Calculated properties

* ScSnSbTe4 in R3m: SCAN+rVV10 volume per atom 31.3 Å³ per atom
* CaPb2Br6 in C2/m: vdW-DF-C09 volume per atom 31.6 Å³ per atom